Simulation summary

cubic Y2O3 (Ia-3, No. 206), point defect Cl_O, lowest-energy configuration for each charge state by DD-r2SCAN (remark: not checked against measurements) => lowest principal value of the elastic dipole (positive if it expands the crystal) (charge +1, Fermi level at the valence band top) 5.1 eV, middle principal value of the elastic dipole (positive if it expands the crystal) (charge +1, Fermi level at the valence band top) 10.3 eV, highest principal value of the elastic dipole (positive if it expands the crystal) (charge +1, Fermi level at the valence band top) 18.6 eV
HfO2:Cr (12.5 cat%) in the monoclinic P21/c phase with compensating V_O on 3.12% of sites, cell and ions relaxed to zero stress, single Hf28Cr4O62 SQS cell by LDA (remark: not checked against measurements; the gap is narrow, which makes responses unsure) => mean optical permittivity 5.41
wurtzite BeO containing 50 at.% zinc relative to total cations, cell and ions relaxed to zero stress, single Be24Zn24O48 SQS cell by r²SCAN (remark: not checked against measurements) => static permittivity perpendicular to c (at fixed strain) 8.68, static permittivity along c (at fixed strain) 9.41, optical permittivity perpendicular to c 3.52, optical permittivity along c 3.60
the gas-phase dissociative ionization e⁻ + TeO2F2 → TeOF2 + O⁺ + 2 e⁻ by ωB97M-V//ωB97X-D3(BJ) (remark: not checked against measurements) => thermochemical threshold energy at 0 K 15.51 eV